| crystal | space group | case | functional | remark | result |
|---|---|---|---|---|---|
| amorphous SiO2 with a free OH coverage of 1.4 per nm² | - | reaction Si* + GeCl4(g) → [1 Ge in Si's place]* + SiCl4(g) at a top Si atom (originally bonded to 4 O), 1.45 nm² cell | HSE06-D3(BJ)//r2SCAN+rVV10 | not checked against measurements; one patch of a glass that a learned potential made; the site is in a strained three-membered ring; the surface is metastable, as it has a lower form | reaction energy of the conversion 1.67 eV |
| β-Si3N4(0001) with 6.0 NH2 and 6.0 NH per nm² | - | band of the torsion of CH3 bonded to C (one mode per cell) at the reacting site after the step N-H* + Mo(NtBu)2(NMe2)2 → N-Mo(NtBu)2(NMe2)* + HNMe2, 1.5 nm² cell | rev-vdW-DF2 | not checked against measurements; the product may have lower forms | infrared intensity (per cell, field normal to the surface) 0.1 km/mol |
| an O vacancy with added N near the interface of amorphous HfO2 on amorphous In3GaZn2O8 | - | 0.5 Å into the amorphous In3GaZn2O8 from interface 2 | HSE06 | one site in one model; a metastable level; the glass itself may hold the carrier; the defect moves or rebonds away from this site; includes a wider rearrangement of the stack; this method missed its lab check | transition level above valence band of amorphous In3GaZn2O8 (+5/+4) 1.87 eV |
| the aqueous equilibrium [VO(H2O)5]²⁺ + C4H4O6²⁻ ⇌ [VO(C4H4O6)(H2O)3] + 2 H2O | - | ligand, in any protonation state: L-tartrate | PBE0-D3(BJ)/SMD//B3LYP-D4 with no outer waters | the same calculation in ωB97M-V/SMD missed its lab check; the method's mean absolute error on like measurements is 10.0 log units | log10 of the binding constant at 25 °C 17.1 |
| on-surface decomposition of Al(N(CH3)2)3I* to Al(N(CH3)2)2I* and N(CH3)2* on the Al-terminated D023 ZrAl3(110) slab | - | - | RPBE//rev-vdW-DF2 | this method puts whole depositions too far uphill | reaction energy (each species adsorbed separately) -1.15 eV |
| amorphous indium gallium zinc oxide with an atomic ratio of In:Ga:Zn = 1:1:2 | - | Zn atom (bonded to 4 O; 3.24 Å from the defect) at an O vacancy with one H 2.1 Å away (charge -1; as H on metal; the missing O was bonded to 2 Ga and 1 Zn; the metals nearest to the vacant site are Ga at 1.4 Å, Ga at 1.4 Å, Zn at 2.1 Å, In at 3.1 Å and Zn at 3.1 Å) | HSE06 on r2SCAN geometries | such values missed their lab check; a learned potential made the glass; metals trap two of the electrons, and in HSE06 such forms are almost never as stable as charge +1 | quadrupole coupling C_Q of ⁶⁷Zn -17.2 MHz |
| Ga dangling-bond centre with two As and one O neighbours near the interface of Al2O3 and cation-terminated In0.5Ga0.5As(001) | - | 0.5 Å into the In0.5Ga0.5As from interface 2, the lower cation-terminated (001) face of In0.5Ga0.5As against Al2O3, total charge 0, reaction: among the atoms of Ga-H + H′2, a step that breaks In-H and H-H and forms Ga-H, In-O and H-H | HISS | one path at one site in one model; a more direct path may be much lower; not checked against measurements | energy of the transition state relative to the neutral passivated site alone and H2 in the gas 1.09 eV |
| a shorted capacitor of polar (Pca21) HfO2 (001) between W(110) electrodes | - | 8 cation planes thick, bcc W strained to fit the film, abrupt single-domain model, polarization counted from cubic fluorite, with 1/2 O removed and 1/2 N added for each outermost cation at its top interface, polarized toward the top interface, planes counted from the interface that the polarization points away from | r2SCAN+rVV10 | not checked against measurements | mean cation Bader charge in cation plane 1 2.43 e; mean cation Bader charge in cation plane 2 2.66 e; mean cation Bader charge in cation plane 3 2.66 e; mean cation Bader charge in cation plane 4 2.66 e; mean cation Bader charge in cation plane 5 2.66 e; mean cation Bader charge in cation plane 6 2.65 e |
| reaction in water of the H2PO4⁻ anion with the silicon nitride model compound Si(NHSiH3)2(NH2)-NHSiH3 to break the Si–N bond | - | 3 further explicit waters, etchant at 1 mol/L, associative path | LC-ωPBE-D3(BJ)/SMD//B3LYP-D4 | this method missed its lab check | Gibbs energy of the product complex relative to the separated reactants (25 °C) -21.0 kJ/mol |
| transition state of the gas-phase abstraction Co(acac)2 + OH → Co(CH3C(O)CHC(CH2)O)(acac) + H2O | - | quintet path; acac: acetylacetonate | ωB97X-D3(BJ) | - | magnitude of the imaginary frequency 1234 cm-1; C-O distance (additional bond between the two reactants) 2.50 Å; C-O Mayer bond order (additional bond between the two reactants) 0.13; total Hirshfeld charge on the first reactant's atoms 0.10 e; net spin population on the first reactant's atoms 3.38 |
| interstitial H near SiO2 on polar Al0.25Ga0.75N faces | - | 2.4 Å into the amorphous SiO2 from interface 1, the metal face, (0001), of Al0.25Ga0.75N against SiO2, bonded to 1 O at charge +1, bonded to 1 Al + 1 Si at charge -1 | r2SCAN | one site in one model; shallow levels aren't counted; its depth differs with its charge | stable charge with the Fermi level at the VBM of Al0.25Ga0.75N 1 e; stable charge with the Fermi level at the CBM of Al0.25Ga0.75N -1 e |
| zinc-blende SiGe | F-43m | Zn on Si's site, an ordered alloy, net spin 2 μB at charge 0 and 1 μB at charge -1 | HISS | the spin is unsure | mass-weighted displacement ΔQ between the charge states (0/-1) 1.64 amu^½ Å; largest displacement of an atom between the charge states (0/-1) 0.09 Å |
| wurtzite gallium(III) nitride | P6_3mc | interstitial Be atom complexed with N-site P (Be_i–P_N), charge +1, spin 1/2, about Cs symmetry, nucleus: P with 1 Be at 2.09 Å and 4 Ga at 2.24 to 2.26 Å, part of the defect, 2.09 Å from the atom with the most spin | PBEsol on HSE06 geometries | this charge is never the stable one | net spin on the atom (in its Voronoi cell) 0.029 electrons |
| amorphous In-Zn oxide (In:Zn = 1:2) | - | O atom (bonded to 1 In and 3 Zn at 1.94 to 2.20 Å), defect-free, quenched sample 6 | LAK on r2SCAN geometries | such values missed their lab check; a learned potential made the glass | quadrupole coupling C_Q of ¹⁷O 1.55 MHz |
| NbN | P-6m2 | Ta migration by the vacancy mechanism, on Nb's site, paired with a vacancy of Nb, rich limits set by the pure elements or spontaneous vacancies, ignoring other compounds | r2SCAN | this method missed its lab check; diffusion in real samples may be far faster | activation energy of diffusion with equilibrium vacancies (Nb-rich) 6.84 eV; activation energy of diffusion with equilibrium vacancies (N-rich) 4.19 eV |
| tetragonal hafnium orthosilicate | I4_1/amd | Hf-site Sb (SbHf), net spin 1 μB at charge 0 and 0 μB at charge -1 | HSE06 | one charge is never the lowest (negative U); such values missed their lab check | relaxation energy (charge 0, from the geometry of charge -1) 1.12 eV; Huang Rhys factor (charge 0, from the geometry of charge -1) 20; effective phonon energy (charge 0, along the 0/-1 configuration coordinate) 50 meV; relaxation energy (charge -1, from the geometry of charge 0) 1.22 eV; Huang Rhys factor (charge -1, from the geometry of charge 0) 22; effective phonon energy (charge -1, along the 0/-1 configuration coordinate) 49 meV |
| pristine AlN(10-10) | - | B atom (in B2H6; bonded to 4 H, and to Al of the surface) of reacted B2H6 (rearranged), coverage 1.08 per nm² | PBEsol ΔSCF on r2SCAN+rVV10 geometries | not checked against measurements; other products may be lower | core-level B 1s binding-energy shift (relative to B bonded to 4 H and B in gaseous B2H6) -2.47 eV |
| the reaction (CH3)2NNH2* → N(CH3)2* + NH2* on Mo(110) precovered with 2.3 (EtCp) per nm² | - | 1.75 nm² cell | optB88-vdW//rev-vdW-DF2 | the same calculation in rev-vdW-DF2 missed its lab check on clean surfaces' barriers | activation barrier from the adsorbed reactant 0.39 eV |
| single Sn adatom at a triangular-microfacet step edge (B step) on the (111) face of Pd | - | - | RPBE | the same calculation in r2SCAN+rVV10 missed its lab check on metal adatoms; the slab's magnetism may be an artefact | adsorption energy at the step's foot, from the free atom (negative if bound) -4.844 eV |
| hydroxylated α-Al2O3(0001), with 15.3 bridging OH per nm² | - | O atom (in C4H10AlO4; bonded to 2 O) of the adsorbed product of the step O-AlMe(OiPr)* + O3 → O-AlMe(OCMe2-OOOH)* (earlier: AlMe2(OiPr) monomer binds at O-H and loses Me as CH4), coverage 0.73 per nm² | r2SCAN ΔSCF on r2SCAN+rVV10 geometries | its lab check passed, but had no case like this; the product may have lower forms | initial-state part of the O 1s shift (relative to the substrate's own line) 4.33 eV |
| Ru(0001), with a full layer of H in fcc hollows | - | C atom (in a molecule with no bond to the surface; bonded to H and 2 C; one of 5 alike) of intact adsorbed PhSH, coverage 0.99 per nm² | r2SCAN on r2SCAN+rVV10 geometries | a charge-transfer final state, so the main line may lie higher | Bader charge of C (with the core hole, counting its charge) -1.25 e; adsorbate's gain of Bader electrons with the core hole (which overstates the charge transfer) 0.51 |
| ZrB2 | P6/mmm | Rh migration by the vacancy mechanism, on Zr's site, paired with a vacancy of Zr | r2SCAN | not checked against measurements; activation energies built on it missed their lab check | migration barrier (within the (001) plane) 4.54 eV; top of the highest hop in which the guest moves (above the lowest guest-vacancy pair) 2.33 eV |
| Cl-covered Ge(001)-2×1 | - | reaction BH3(g) + Cl* → BH2* + HCl(g) (exchange with a surface group; the two bonds swap partners) at a surface Ge atom, 2.56 nm² cell | r2SCAN+rVV10 | - | zero-point correction to the adsorption energy before reaction 0.12 eV; zero-point correction to the reaction energy (from the separated reactants to the separated products) 0.03 eV |
| a shorted capacitor of wurtzite Al0.67Sc0.33N (0001) between Mo(110) electrodes | - | 8 cation planes thick, ordered alloy with zigzag chains of the rarer cation, bcc Mo strained to fit the film, abrupt single-domain model, with 1/3 N added for each outermost cation at its top interface, polarized toward the top interface, planes counted from the interface that the polarization points away from | r2SCAN+rVV10 | not checked against measurements | out-of-plane polar cation-anion offset in cation plane 7 0.51 Å; out-of-plane polar cation-anion offset in cation plane 8 0.56 Å |